Simulation summary

At the DFT (r2SCAN) level, Co3H in P63/mmc shows a rigidity modulus of 117 GPa and a Young's modulus E of 299 GPa. According to DFT (r2SCAN), Cu5 Y3 in #63 has a rigidity modulus of 18 GPa and a Young's modulus E of 50 GPa. At the DFT (r2SCAN) level, Ga1 Hf3 N2 in #194 shows a rigidity modulus of 130 GPa and a Young's modulus E of 320 GPa. At the r2SCAN+rVV10 level, K2NaInAs2 in Ibam shows a rigidity modulus of 15 GPa and a Young's modulus E of 37 GPa. At the DFT (r2SCAN) level, Al3 In1 P4 in #215 shows a rigidity modulus of 46 GPa and a Young's modulus E of 117 GPa. According to DFT (r2SCAN), KLaTiNbO6 in F-43m has a rigidity modulus of 102 GPa and a Young's modulus E of 259 GPa. At the r2SCAN+rVV10 level, Si2 Te3 in #162 shows a rigidity modulus of 15 GPa and a Young's modulus E of 39 GPa. According to DFT (r2SCAN), Cu2 Sb2 Sr1 in #129 has a rigidity modulus of 23 GPa and a Young's modulus E of 61 GPa.